Calculated properties

1. Mg3Au4Mn (I4/mmm), +1.5% isotropic strain within the (001) plane: MS-PBEl total magnetic moment per atom 0.54 Bohr magnetons per atom
2. Ta3Os (Pm-3n): r2SCAN DOS near EF (about ±0.2 eV) 0.561 states/eV per atom, Voigt–Reuss–Hill shear modulus 117.2 GPa, VRH Young's modulus 306.4 GPa, elastic tensor component C11 502.6 GPa, elastic tensor component C12 144.6 GPa, elastic tensor component C44 87.76 GPa